Calculated properties

According to vdW-DF-C09, orthorhombic lanthanum gold antimonide (La2Au3Sb) in Pmm2 has a mean density of states in a window of roughly ±0.2 eV centred on E_F of 0.515 states/eV per atom.